Computed values

Task: estimate the r2SCAN+rVV10//rev-vdW-DF2 result for the reaction Si<sub>2</sub>H<sub>6</sub>* + F* → SiH<sub>3</sub>SiH<sub>2</sub>* + HF* on Ru/Si-terminated CsCl-type RuSi(110) (remark: the same calculation in rev-vdW-DF2 missed its lab check; an adsorbate has partly split).
Answer: E<sub>a</sub> relative to separately adsorbed reactants 1.50 eV

Task: estimate the r2SCAN+rVV10 result for the reaction PH3(g) → PH2* + H* (dissociative adsorption; PH2 goes to the Si atom and H to the Ga atom) at the two atoms of one dimer (bare Si and bare Ga) on clean Si(001)-2×1 (2.36 nm² cell) (remark: this method missed its lab check on barriers).
Answer: transition-state energy relative to the separated reactants -0.02 eV and backward reaction barrier 1.41 eV

Q: What does rev-vdW-DF2 give for an ordered monolayer of the carboxylic acid C5H10O2 (R-COOH → RCOO* + H*, R = butyl, H* on a surface anion) on bare m-HfO<sub>2</sub>(-111) surface (4.58 molecules per square nanometre, with 2 in the computational cell) (remark: this kind of calculation missed its lab check; such tilts were far too large)?
A: The avg. tail tilt vs. surface normal is 51.5 degrees.

Task: estimate the RPBE ΔSCF on r2SCAN+rVV10 geometries result for a Ru atom (in C7H9Ru; bonded to 5 C, and to O and 4 Ru of the surface) of the adsorbed product of the step Ru(EtCp)2 → Ru(EtCp)* + EtCp* on (2×2)-O/Ru(0001) (0.25 ML, hcp hollow) (adsorbed at an areal density of 0.99/nm²) (remark: not checked against measurements; the product may have lower forms; less sure for a transition metal in a compound).
Answer: core-level Ru 3d5/2 binding-energy shift (relative to Ru bonded to 10 C in gaseous Ru(EtCp)2, after adding the adsorbate-free surface's work function) -0.43 eV

Q: What does r2SCAN give for an O atom (bonded to 1 In and 2 Ga; 2.78 Å from the defect) at an O vacancy (charge +2; the missing O was bonded to 1 In and 2 Ga; nearest metals Ga at 1.7 Å, Ga at 1.8 Å, In at 2.1 Å, Ga at 3.0 Å and Ga at 3.2 Å) in amorphous indium-gallium oxide (1:1 In:Ga) (remark: not checked against measurements; a learned potential made the glass; without the cell's charged background, about 0.2 eV higher per unit of positive charge; with the core hole its sign may differ)?
A: The O 1s binding energy shift in the initial-state approximation, relative to the O mean in the pristine film is 0.10 eV and the defect-induced initial-state shift in the O 1s binding energy of the same atom is 0.07 eV.

Task: estimate the r2SCAN result for nickel monoaluminide (NiAl) [Pm-3m] (under equibiaxial tensile strain in the (111) plane, relaxed along the normal).
Answer: smallest elastic wave modulus when biaxially strained by 6% 20.3 GPa and smallest elastic wave modulus when biaxially strained by 8% 16.0 GPa

Q: What does harmonic transition-state theory on RPBE//rev-vdW-DF2 give for the reaction NH3* + I* → NH2* + HI* on Al-terminated Al3Ta(110) (remark: a lower minimum lies just before the saddle)?
A: The 200 °C forward rate constant per site at unit coverages, log10(k/s⁻¹) is -2.5, the 300 °C forward rate constant per site at unit coverages, log10(k/s⁻¹) is 0.0 and the 400 °C forward rate constant per site at unit coverages, log10(k/s⁻¹) is 1.7.

Task: estimate the r2SCAN ΔSCF on r2SCAN+rVV10 geometries result for a C atom (in C2H6In; bonded to 3 H and In, and to Mo of the surface) of the adsorbed product of the step InMe3 → InMe2* + Me* on clean Mo(110) (adsorbed at an areal density of 0.89/nm²) (remark: not checked against measurements; the product may have lower forms).
Answer: C 1s XPS chemical shift vs. gas-phase In(CH3)3 (C bonded to 3 H and In) after adding the surface's pre-adsorption work function -1.45 eV, initial-state part of the C 1s shift (relative to C bonded to 3 H and In in gaseous InMe3, after adding the adsorbate-free surface's work function) 1.45 eV and final-state (screening) part of the C 1s shift (relative to C bonded to 3 H and In in gaseous InMe3, after adding the adsorbate-free surface's work function) -2.90 eV

Task: estimate the ωB97M-V//ωB97X-D3(BJ) result for gaseous CH3Si(CH)(CH3)2 (remark: not checked against measurements).
Answer: AEA 0.88 eV

Q: What does r2SCAN give for the hcp Ru(0001) / 6 atomic planes of Ta-terminated anti-CdI2-type Ta2N(0001) / hcp Ru(0001) junction (listed from the bottom up, matched at 9:7:9 surface cells, strained by up to 0.2%, each crystal's close-packed rows turned from the last one's by 19° then 19°) (remark: an idealized interface)?
A: The interface spacing between Ta<sub>2</sub>N and the top Ru is 2.25 Å, the nearest-neighbour N–Ru spacing (minimum) between the Ta<sub>2</sub>N and the overlying Ru is 3.57 Å and the nearest-neighbour Ta–Ru spacing (minimum) between the Ta<sub>2</sub>N and the overlying Ru is 2.47 Å.

Q: What does CCSD(T)//ωB97X-D3(BJ) give for gaseous AlCl2(NEtMe) (name: dichloro(ethylmethylamido)aluminium) (remark: not checked against measurements)?
A: The adiabatic ionisation energy is 8.41 eV, the AEA is 0.69 eV and the E(neutral) − E(anion) at the anion's equilibrium geometry is 1.80 eV.

Q: What does rev-vdW-DF2 give for SiF* + H* → HF* + Si* on an Si-terminated Mo<sub>3</sub>Si(110) slab (remark: not checked against measurements)?
A: The reaction energy with each species adsorbed separately is 0.96 eV.

Q: What does rev-vdW-DF2 give for the reaction Al(CH3)Cl* → Al(CH3)* + Cl* on W(110)?
A: The Al-Cl bond length in the transition state (breaking bond) is 3.41 Å, the imaginary frequency of the transition state (magnitude, rigid slab) is 47 cm-1, the Q<sub>ads</sub>^TS (Bader, net) is 0.07 e and the ZPE(TS) − ZPE(reactant state) is -0.01 eV.

Q: What does ωB97X-D3(BJ) give for the reactant complex of the gas-phase silylation AlH(CH3)2 + SiH2Cl2 → AlH(SiHCl2)(CH3) + CH4 (singlet)?
A: The d(Al–C) for the bond broken by the reaction is 1.95 Å, the Mayer bond order of the Al–C bond broken in the reaction is 1.08, the d(H–Si) for the bond broken by the reaction is 1.47 Å, the Mayer bond order of the H–Si bond broken in the reaction is 0.95, the d(Al–Si) for the bond formed by the reaction is 3.19 Å and the Mayer bond order for the aluminum–silicon bond established in the course of the reaction is 0.10.

Q: What does rev-vdW-DF2 on r2SCAN+rVV10 geometries give for the reaction Zr-O + H2O → Zr-OH + H-O of one molecule with one Zr-O bond in ZrSiO<sub>4</sub> (amorphous) (single typical site: bond length 2.12 Å, Zr under attack with 7 O neighbors, departing O with 3 Zr neighbors and angles to the bond of 109° and 132°) (remark: barely checked against measurements; a learned potential made the glass; other bonds change too; probably about 0.2 eV too low, to judge by coupled cluster on molecules; the search is unsure in glasses with a metal; includes the molecule's move from another atom, where it may react more easily; the attacked bond doesn't fully break)?
A: The activation energy E<sub>a</sub> from the lowest-energy pre-reaction state at the bond is 2.18 eV.

Task: estimate the HSE06 result for carbon substituting for silicon with added hydrogen close to the interface of SiO<sub>2</sub> with the (0001) and (000-1) faces of 4H-SiC (0.8 Å deep in 4H-SiC, interface 1, Si-face (0001) 4H-SiC/SiO<sub>2</sub>) (remark: one site in one model; the passivant doesn't stay bonded at the defect; not checked against measurements).
Answer: binding energy of H relative to a free H atom (positive if bound), charge state 0 before and after binding 2.48 eV and hydrogen binding energy referenced to the isolated atom (Fermi energy at the center of the 4H-SiC bandgap, positive if favorable) 2.48 eV

Q: What does HSE06 (partly with r2SCAN force constants) + T-matrix and Boltzmann transport give for a substitutional B impurity at the Ga site in gallium(III) arsenide (GaAs) (with 1 × 10²⁰ cm⁻³ of charge-neutral defects) (remark: the same calculation in r2SCAN missed its lab check)?
A: The κ<sub>ph</sub> at 300 K for a 20 nm phonon-boundary scattering length is 6.03 W m-1 K-1, the κ<sub>ph</sub> at 300 K for a 100 nm phonon-boundary scattering length is 12.4 W m-1 K-1 and the κ<sub>ph</sub> at 300 K for a 1000 nm phonon-boundary scattering length is 22.8 W m-1 K-1.

Task: estimate the r2SCAN + a Boltzmann size-effect model result for Re<sub>3</sub>N [P-6m2] ((10-10) single crystal, in-plane transport perpendicular to [-12-10], fully diffuse surface scattering (p = 0)) (remark: not checked against measurements; its bulk resistivity comes from a calculation that missed its lab check).
Answer: 295 K resistivity of a 5 nm-thick film 13.7 μΩ-cm, 295 K resistivity of a 10 nm-thick film 12.2 μΩ-cm and 295 K resistivity of a 20 nm-thick film 11.4 μΩ-cm

Q: What does r2SCAN+rVV10//rev-vdW-DF2 give for the reaction Ir(hfac)(CO)2* + O* → Ir(CO)2* + CF3C(O)2CHC(CF3)O* on Ir(211) (hfac: hexafluoroacetylacetonate) (remark: this method puts whole depositions too far uphill)?
A: The reaction energy with each species adsorbed separately is 0.25 eV.

Task: estimate the HSE06 on r2SCAN geometries result for a Zn atom (bonded to 4 O; 3.93 Å from the defect) at interstitial H (charge +1; as a hydroxyl; nearest metals Zn at 2.3 Å, In at 2.4 Å, In at 2.5 Å, Zn at 2.6 Å and In at 3.0 Å) in a-InGaZnO (In:Ga:Zn = 5:1:6) (remark: such values missed their lab check; a learned potential made the glass).
Answer: C_Q(⁶⁷Zn) 25.1 MHz

Task: estimate the transition-state theory on r2SCAN+rVV10 result for the reaction Si3H8(g) → SiH(SiH3)2* + H* (dissociative adsorption) at neighbouring atoms of two dimers in one row (bare Si and bare Si) on clean (001) surface of silicon with 2×1 periodicity (periodic surface cell, 2.36 nm²) (remark: this method missed its lab check on barriers; a barrierless path may exist; a state with two lone dangling bonds may have a lower, spin-polarized form).
Answer: log₁₀ of the rate of crossing the barrier from the gas, per free site, in s⁻¹, at p = 1 Torr and T = 400 °C 3.0, log₁₀ of the rate of crossing the barrier from the gas, per free site, in s⁻¹, at p = 1 Torr and T = 600 °C 2.5, log₁₀ of the rate of crossing the barrier from the gas, per free site, in s⁻¹, at p = 1 Torr and T = 800 °C 2.3, log₁₀ of the rate of crossing the barrier from the gas, per free site, in s⁻¹, at p = 1 Torr and T = 1000 °C 2.2, log₁₀ of the first-order rate constant for reaction from the adsorbed state, in s⁻¹, at 400 °C 9.7 and log₁₀ of the first-order rate constant for reaction from the adsorbed state, in s⁻¹, at 600 °C 10.4

Task: estimate the HSE06 ΔSCF on r2SCAN+rVV10 geometries result for an N atom (in C3H8N; bonded to 2 C, and to Ge of the surface) of the adsorbed product of the step Hf(NEtMe)4 → Hf(NEtMe)3* + NEtMe* on bare Ge(100), with buckled dimers (p(2×2)) (coverage 0.78 per nm²) (remark: not checked against measurements; the product may have lower forms).
Answer: binding-energy offset of the N 1s photoemission line from that of N bonded to one Hf and 2 C in Hf(NMeEt)4 gas -0.42 eV

Task: estimate the RPBE//r2SCAN+rVV10 result for the reaction 1/2 N2(g) → N(surface) on initially bare Cu(110), after adsorbing 5.6 N per nm² (0.72 nm² cell) (remark: r2SCAN+rVV10 missed its lab check; a rebuilt layer, which a real surface needn't reach).
Answer: mean energy of reaction for building up this coverage from zero 1.00 eV and average reaction energy from 2.8 per nm² to this coverage 0.67 eV

Q: What does r2SCAN give for an O atom (bonded to 3 In and 1 Zn; 3.87 Å from the defect) at an O vacancy holding one H (charge +1; as H on metal; the missing O was bonded to 2 In and 1 Ga; nearest metals Ga at 2.0 Å, In at 2.1 Å, In at 2.7 Å, Ga at 3.0 Å and Zn at 3.3 Å) in amorphous InGaZnO4 of low density (5.53 g/cm³) (remark: not checked against measurements; a learned potential made the glass; without the cell's charged background, about 0.2 eV higher per unit of positive charge; with the core hole its sign may differ)?
A: The O 1s binding energy shift in the initial-state approximation, relative to the O mean in the pristine film is -0.48 eV and the defect-induced initial-state shift in the O 1s binding energy of the same atom is 0.02 eV.

Q: What does HSE06 give for vacant O site in amorphous In–Ga–Zn oxide (In:Ga:Zn = 2:3:1) (174-atom model no. 3, E<sub>F</sub> = E<sub>CBM</sub>, chemical potential from ½O<sub>2</sub>) (remark: a learned potential made the glass; not checked against measurements)?
A: The combined formation (lowest) and long-range migration energy, E<sub>f</sub> + E<sub>b</sub>, in the +2 charge state is 3.71 eV.

Q: What does RPBE//rev-vdW-DF2 give for atomic Al adsorbed on Al-terminated RuAl(100) (cell cross-section 1.07 nm^2) (remark: not checked against measurements; lies above a mixture of thinner and denser layers in rev-vdW-DF2)?
A: The average formation energy per adsorbed species at 3.7 per square nanometre, referred to solid aluminum is 0.18 eV, the average formation energy per adsorbed species at 5.6 per square nanometre, referred to solid aluminum is 0.14 eV, the average formation energy per adsorbed species at 7.4 per square nanometre, referred to solid aluminum is 0.10 eV, the average formation energy per adsorbed species at 9.3 per square nanometre, referred to solid aluminum is 0.10 eV and the average formation energy per adsorbed species at 11.2 per square nanometre, referred to solid aluminum is 0.08 eV.

Q: What does HSE06 give for substitutional Ta on the W site with an adjacent H adatom in freestanding single-layer 2H-WSe<sub>2</sub> (remark: the same atoms are lower as another defect; such sites, shapes and spins missed their lab check)?
A: The nearest-neighbour Ta–Se distance in charge state -2 is 2.56 Å, the Bader charge of the Ta atom in charge state -2 is 1.65 e, the nearest-neighbour H–Se distance in charge state -2 is 1.61 Å, the H atom height h relative to the outer atomic plane of the sheet at charge -2 is 1.22 Å and the Bader charge of the H atom in charge state -2 is -0.20 e.

Task: estimate the ωB97M-V/C-PCM//B3LYP-D4 with no outer waters result for [Zn(NH<sub>3</sub>)<sub>2</sub>(H<sub>2</sub>O)<sub>4</sub>]²⁺ + NH<sub>3</sub> ⇌ [Zn(NH<sub>3</sub>)<sub>3</sub>(H<sub>2</sub>O)<sub>3</sub>]²⁺ + H<sub>2</sub>O in water (remark: the same calculation in ωB97M-V/SMD missed its lab check).
Answer: log10 of the stability constant at 25 °C 4.2

Task: estimate the HSE06 ΔSCF on r2SCAN geometries result for the Ga-vacancy pair (Ga<sub>In</sub>–v<sub>In</sub>) in bixbyite indium sesquioxide (charge -3, on the In site with 6 O at 2.18 Å and the In site with 6 O at 2.13 to 2.23 Å, atom: In with 6 O at 2.08 to 2.31 Å, 3.3 Å from the defect) (remark: such values missed their lab check, which had only other elements).
Answer: indium 3d core-electron binding energy minus its value at the same site in the defect-free lattice -1.27 eV and ΔE<sub>B</sub>(In 3d) relative to the perfect-crystal In site average -1.25 eV

Q: What does CCSD(T)//ωB97X-D3(BJ) give for the gas-phase dissociative ionization e⁻ + Me2C=CH2 → CH3C(CH)CH3⁺ (rearranged) + H + 2 e⁻ (parent molecule: isobutene)?
A: The E<sub>th</sub> (thermochemical, 0 K) is 11.95 eV.

Q: What does r2SCAN ΔSCF on r2SCAN+rVV10 geometries give for a C atom (in a molecule with no bond to the surface; bonded to H, C and 2 Co) of intact adsorbed dicobalt hexacarbonyl tert-butylacetylene on SiO<sub>2</sub> (amorphous, Si-CH<sub>3</sub> coverage 4.1 nm⁻²) (adsorbed at an areal density of 0.69/nm²) (remark: its lab check passed, but had no case like this; one small patch, and a learned potential made the glass)?
A: The C 1s binding energy (referenced to the vacuum level of the adsorbate-free surface, calibrated to one measured line) is 289.12 eV.

Q: What does PBE0-D3(BJ)//ωB97X-D3(BJ) give for the gas-phase dissociative ionization e⁻ + CF3CF2CHF2 → C2F5 + CHF2⁺ + 2 e⁻ (parent molecule: 1,1,1,2,2,3,3-heptafluoropropane)?
A: The E<sub>th</sub> (thermochemical, 0 K) is 12.44 eV.